Simulation summary

We ran HSE06-D3(BJ)//r2SCAN+rVV10 on the reaction Hf* + 4 F* + 2 H2O(g) → Hf vacancy + HfF2(OH)2(g) + 2 HF(g) at a top Hf atom (originally bonded to 6 F; already out on the surface, 6.3 Å from its lattice site) on F-terminated m-HfO₂(-111) (18.3 F nm⁻²) (1.31 nm² supercell with the surface rebuilt) (remark: r2SCAN+rVV10 missed its lab check on which materials etch; the surface has many rebuilt forms, and lower ones may exist; the surface is metastable, as it has a lower form) and found that its net reaction energy per atom removed is 3.42 eV.